Simulation summary

formula; symmetry; theory; elastic stiffness constant C11 [GPa]; elastic stiffness constant C12 [GPa]; elastic stiffness constant C13 [GPa]; elastic stiffness constant C22 [GPa]; elastic stiffness constant C23 [GPa]; elastic stiffness constant C33 [GPa]
Ni3Ho2B6; Cmmm, orthorhombic; r2SCAN; 368; 119; 113; 428; 92.9; 363